Simulation summary

* SnCl2F (space group I4/mmm): PET-MAD-S 1.6 (machine-learned potential) formation energy -1.5 eV per atom
* InZr4SnN4 (space group Cm): revTPSS (remark: doubtful: it includes the strain energy of another functional's geometry) formation energy -1.0 eV per atom
* Ru3GaGe2 (space group P6/mmm): MACE-MPA-0 (machine-learned potential) formation energy -0.1 eV per atom
* Pb2GeMgTe4 (space group Cmmm): HSE06 (remark: doubtful: it includes the strain energy of another functional's geometry) formation energy -0.4 eV per atom
* MgSn2HgTe4 (space group P2/m): PET-MAD-S 1.6 (machine-learned potential) formation energy -0.4 eV per atom
* SnIn2GeP4 (space group Fmm2): PET-OMAD-S (machine-learned potential) formation energy 0.0 eV per atom
* NbAu3Ni (space group C2/c): PBEsol formation energy -0.1 eV per atom
* Sr2TcO4 (space group I4/mmm): LDA formation energy -2.7 eV per atom